DFT results

tetragonal Sc2MoO6 (No. 136) | r2SCAN | nearest neighbours (Mo–O) 1.91 Å | nearest neighbours (Sc–O) 2.09 Å